At the r2SCAN meta-GGA level, AgNiS₂ in R-3m, rhombohedral shows a plasma frequency of 2.47 eV, an rms Fermi velocity ⟨v_F²⟩^(1/2) of 2.71 ×10⁵ m/s, a figure of merit ρ0λ of 27.5 ×10⁻¹⁶ Ω m², a minimum unscreened plasma frequency of 0.54 eV, a maximum plasma frequency of 3.00 eV and a best-axis ρλ of 18.9 ×10⁻¹⁶ Ω m².